At the r²SCAN level, the 30° Shockley partial dislocation on the basal plane in hexagonal SiC [P6_3mc] (4H polytype, Burgers vector 1/3⟨1-100⟩, line along ⟨11-20⟩, glide plane (0001), core structure: glide set, with its core atoms paired along the line, dipole array with cores 17 Å apart) (remark: not checked against measurements) shows a lower end of the bond-angle range at the Si core of 91 °, a maximum bond angle at the Si core of 124 °, a minimum relative change in atomic Voronoi volume at the Si core, relative to bulk of -4.7 % and a max[(V_Voronoi − V_bulk)/V_bulk] over atoms at the Si core of 11.6 %.

At the DD-r2SCAN level, the fluorine-phosphorus pair (FO–PSi) in α-quartz SiO2 (most stable geometry for each charge state) (remark: not checked against measurements) shows a minimum principal component of the elastic dipole tensor for q = 0 (positive = expansive) of -0.2 eV, a median of the three elastic dipole tensor eigenvalues for the defect with charge 0 (positive when the crystal tends to expand) of 3.8 eV and a highest principal component of the elastic dipole tensor, P_max (charge state 0, positive for expansion of the host) of 9.0 eV.

At the GGA-PBEsol level, a 2-atom Rh cluster on chlorinated monoclinic HfO2(-111), with 2.3 terminal Cl and 6.9 bridging Cl per nm² (lowest form found, including any reaction with the surface) (remark: the same calculation in r2SCAN+rVV10 missed its lab check; an atom lies within the surface; it reacts with the surface, and a lower structure may well be missing) shows an excess energy per atom relative to the bulk metal of 1.92 eV and a cohesive energy per atom of the adsorbed cluster, including its bonding to the surface, vs. free atoms (positive = bound) of 4.76 eV.

At the ωB97M-V/SMD//B3LYP-D4 level, the aqueous reaction HF + SiH3(GeH3) → SiH3F + GeH4 (undissociated molecules at 1 mol/L in pure water, no explicit solvent) (remark: checked against only a few measurements; the continuum hydrates HF too weakly) shows a reaction free energy at 25 °C of -100.3 kJ mol⁻¹ and an electronic energy difference ΔEel (products minus reactants) of -94.6 kJ mol⁻¹.

At the rev-vdW-DF2 level, dissociation of adsorbed CH2C(C)C(C)CH2 into 2 adsorbed CH2CC on Ru(10-15) (remark: this method missed its lab check) shows an Ea from the adsorbed reactant of 0.89 eV.

At the r2SCAN+rVV10//rev-vdW-DF2 level, CH2CO* on Mo(111) (remark: the same calculation in rev-vdW-DF2 missed its lab check) shows an energy of adsorption (negative = exothermic) of -2.92 eV and an E_f [CH4(g)/H2O(g)/H2(g) reference] of 1.37 eV.

According to r2SCAN on r2SCAN+rVV10 geometries, an O atom (in CH4AlO; bonded to H and Al; accepting an H bond from O) of the adsorbed product of the step O-AlMe2* + H2O → O-AlMe(OH)* + CH4 (earlier: AlMe3 monomer binds at O-H and loses Me as CH4) on InGaZnO4 (amorphous, 6.9 surface OH per nm²) (at a coverage of 0.86/nm²) (remark: one small patch, and a learned potential made the glass; the surface is metastable, as it has a lower form; the product may have lower forms) has a ground-state QTAIM charge of O of -1.43 e, an atoms-in-molecules (AIM) charge on O with the core vacancy present and its charge counted of -0.84 e and a Bader electrons gained by the adsorbate upon core-hole creation (overestimates the charge transfer) of 0.15.

At the r²SCAN level, HfO2 in the tetragonal P42/nmc structure with Bi replacing 12.5% of the cations, charge-balanced by vacancies on 3.12% of the O sites (unstressed, disorder represented by a single Hf28Bi4O62 quasirandom cell) (remark: the same calculation in r2SCAN+rVV10 missed its lab check; the tetragonal cell is distorted, and is tetragonal only on average) shows a relative energy (polar Pca2_1 phase = 0) of 5.5 meV per formula unit.

At the r2SCAN + transition-state theory with a kT/h prefactor level, a near-interfacial Ge DB with three back bonds to Si in a stack of SiO2 on strain-relaxed (001) Si0.75Ge0.25 (0.5 Å into the Si0.75Ge0.25 from interface 2, total charge +1, reaction: Ge-H + H in a bond of the channel → bare Ge + H2) (remark: one path at one site in one model; the reactants have a lower arrangement; the same calculation in HSE06 missed its lab check) shows a common logarithm of the forward rate coefficient in s⁻¹, with zero-point correction, at 125 °C of 2.6 and a common logarithm of the forward rate coefficient in s⁻¹, with zero-point correction, at 400 °C of 7.0.

At the transition-state theory on r2SCAN+rVV10 level, the reaction Si-H* + Hf(NEtMe)4 → Si-Hf(NEtMe)3* + HNEtMe (Hf(NEtMe)4 = tetrakis(ethylmethylamido)hafnium) on Si(100)-2×1:H, with a single H on every dimer atom (supercell area 1.18 nm², p_gas = 10 Pa) (remark: this method missed its lab check on sticking probabilities; crowded by its periodic images) shows a base-10 logarithm of the per-site net rate in s⁻¹ at 150 °C, assuming no competing reactions of -2.3, a base-10 logarithm of the per-site net rate in s⁻¹ at 250 °C, assuming no competing reactions of -2.8, a base-10 logarithm of the per-site net rate in s⁻¹ at 350 °C, assuming no competing reactions of -3.1 and a base-10 logarithm of the per-site net rate in s⁻¹ at 450 °C, assuming no competing reactions of -3.3.

At the r²SCAN level, an O atom (bonded to 3 In and 1 Ga; 3.89 Å from the defect) at interstitial H (charge -1; as a hydroxyl; nearest metals Ga at 2.7 Å, In at 2.7 Å, In at 2.8 Å, In at 2.9 Å and In at 3.1 Å) in amorphous In-Ga-Zn oxide (In:Ga:Zn = 2:2:1) (remark: such values missed their lab check; a learned potential made the glass; metals trap two of the electrons, and in HSE06 such forms are almost never as stable as charge +1) shows a ¹⁷O quadrupole coupling constant (C_Q) of -2.72 MHz and a ηQ of 0.57.

According to ωB97M-V/C-PCM//B3LYP-D4, the aqueous cleavage of the Si-N bond of Si(NHSiH3)2(OH)-NHSiH3 (a cluster model of silicon nitride) by water (helped by F⁻) (3 further explicit waters, etchant at 1 mol/L, associative path) (remark: this method missed its lab check) has a ΔGRC relative to isolated reactants (T = 25 °C) of 12.5 kJ mol⁻¹, a G_rel of the Si–O bond-forming, H-transfer transition state TS1 (25 °C, zero at separated reactants) of 86.9 kJ mol⁻¹, a Gibbs energy change from the separated reactants to the first intermediate (adduct) at 25 °C of 69.8 kJ mol⁻¹, a ΔG‡ of TS2 (2 H transfers) measured from the separated reactants at 25 °C of 93.2 kJ mol⁻¹, a ΔG(IM2) relative to isolated reactants (adduct, T = 25 °C) of 49.6 kJ mol⁻¹ and a G_rel of the 3rd TS (Si-N bond-breaking step, T = 25 °C, zero at isolated reactants) of 46.1 kJ mol⁻¹.

At the LAK on r2SCAN geometries level, a Zn atom (bonded to 4 O; 3.64 Å from the defect) at interstitial H (charge -1; as H on metal; nearest metals Zn at 1.6 Å, Zn at 1.7 Å, Zn at 3.2 Å, Zn at 3.2 Å and Zn at 3.2 Å) in amorphous gallium-zinc oxide (1:5 Ga:Zn) (remark: such values missed their lab check; a learned potential made the glass; usually not the lowest form at this charge) shows a ⁶⁷Zn quadrupolar coupling constant C_Q of -20.3 MHz.

At the rev-vdW-DF2 level, the Rh(211) surface reaction CpH_ads → Cp_ads + H_ads shows a length of the breaking C-H bond in the transition state of 1.54 Å, a modulus of the imaginary harmonic frequency of the transition structure on a rigid slab of 817 cm-1, a net adsorbate charge at the transition state from Bader analysis of -0.09 e and a change in forward activation energy on including zero-point energy of -0.15 eV.

According to r²SCAN, the extrinsic stacking fault on (111) in Au [Fm-3m] (remark: not checked against measurements) has a fault energy per unit area of 31.6 mJ/m² and an unrelaxed fault energy of 35.0 mJ/m².

According to r²SCAN, Ge (Fd-3m) with Si on 1.85% of the Ge sites (8.1×10²⁰ cm⁻³) (periodic array of neutral dopants, at the undoped r2SCAN lattice) has a mean linear eigenstrain of the cell of -0.087 % and a fractional lattice constant change divided by dopant number density of -1.07 Å^3.

At the r²SCAN level, 4H-SiC (P63mc) with In on 6.25% of the C sites (3.0×10²¹ cm⁻³) (periodic array of neutral dopants, site beside 4 Si (hexagonal), at the undoped r2SCAN lattice, site symmetry 3m, no spin-orbit coupling) (remark: not checked against measurements; another form is close in energy, and other methods may prefer it) shows a computed mean energy of the lowest impurity band in the gap (above the valence band edge) of 0.35 eV, a computed bottom of the lowest impurity band in the gap (above the valence band edge) of -0.09 eV, a computed top of the lowest impurity band in the gap (above the valence band edge) of 0.70 eV, a filling of the lowest impurity band in the gap of 100 %, a share on In of the lowest impurity band in the gap of 20 % and a share on In's neighbors of the lowest impurity band in the gap of 28 %.

At the r2SCAN+rVV10 level, HBr adsorbed on TiN(111), with a full layer of O in the places of the next N, and H on one O in three (coverage 1.08 per nm², intact) (remark: an idealized termination; at best metastable, as a reacted form is lower in r2SCAN+rVV10) shows a surface deformation energy of 0.00 eV, a deformation energy of the adsorbate of 0.00 eV, an interaction term of the adsorption energy, with adsorbate and surface in their deformed geometries of -0.29 eV, an Ec^nl contribution to E_ads of -0.14 eV, a ZPE change on adsorption of 0.04 eV and a harmonic wavenumber of the highest-frequency adsorbate mode of 2584 cm-1.

At the r2SCAN molecular dynamics level, one impact of a neutral 25 eV He atom on bare W(100) (incident along the normal, on a line that passes 1.65 Å from W at the top and 1.80 Å from W at the top, slab at 0 K, depths below the host's highest atom, negative above it) (remark: one trajectory, not a mean) shows an instantaneous penetration depth of the projectile at 12.5 fs of 0.65 Å, an instantaneous penetration depth of the projectile at 13.8 fs of 0.62 Å, an instantaneous penetration depth of the projectile at 21.7 fs of -0.11 Å, an instantaneous penetration depth of the projectile at 28.2 fs of -0.92 Å, an instantaneous penetration depth of the projectile at 32.4 fs of -1.81 Å and an instantaneous penetration depth of the projectile at 38.4 fs of -3.32 Å.

At the r²SCAN level, Sn at the fcc Ir Σ5 (210)[001] symmetric tilt GB (one solute per 0.83 nm² of boundary area) (remark: not checked against measurements; the fracture surfaces are metastable) shows a solute segregation energy at the fracture surface, lowest-energy site of both surfaces, relative to a substitutional site in bulk Ir (negative means attraction to the surface) of -3.18 eV.

According to r2SCAN with HSE06 band edges, a chlorine-for-sulfur substitution (ClS) in hawleyite (CdS) (remark: this method missed its lab check) has a highest stable defect charge state of 1 e and a lowest stable defect charge state of 0.00 e.

According to rev-vdW-DF2, the reaction MoBr4* + Si* → MoBr3* + SiBr* on Mo/Si-terminated tetragonal MoSi2(110) (remark: this method puts whole depositions too far uphill) has an energy of reaction with all species adsorbed separately of 0.80 eV.

According to GGA-PBEsol, perovskite-structured SrTiO3 ((111) film clamped to the lattice of BaSnO3, space group Cc, pseudocubic axes a ≤ b ≤ c, single domain at 0 K and fixed strain) (remark: the same calculation in r2SCAN+rVV10 missed its lab check; the cell is polar, so this may be a frozen ferroelectric's response; omits the quantum motion that keeps real SrTiO3 non-polar) has a secant permittivity along the film normal between ±1 MV/cm of 33.0, an out-of-plane ΔP at 1 MV/cm (stiffer polarity) of 2.82 μC/cm2 and a stored energy density U (E = 1 MV/cm, out of plane, stiffer polarity) of 1.41 J/cm³.

According to PBEsol on rescaled r2SCAN geometries, a freestanding nanowire (growth direction [100], diameter 1.46 nm) of cubic RhAl [Pm-3m] (wire stoichiometry Al19Rh19, 38 atoms in the 1D unit cell, temperature 300 K, axial current flow) (remark: not checked against measurements) has a G_ball of 10.6 G₀, a ballistic Landauer conductance per cross-sectional area G/A of 0.490 ×10¹⁵ S/m², a ballistic conductance per area normalized to the bulk value of 1.02 and an electrical conductivity normalized to the bulk value for the same constant relaxation time of 0.820.